crystal & case & method & average distance between the defect Si atom and 4 neighboring Si atoms [Å] \\
\hline
4H-SiC & ($\mathrm{Cl_{C}}$–$\mathrm{Si_{C}}$) defect complex, 4H polytype, charge +3, C1 symmetry & RPBE at r2SCAN's lattice & 2.147 \\